First-principles data

BiCu3S3 (space group P212121) by LDA (remark: it relaxed far from the starting structure; the highest polar mode's) -> zone-centre transverse optical phonon frequency 368 cm⁻¹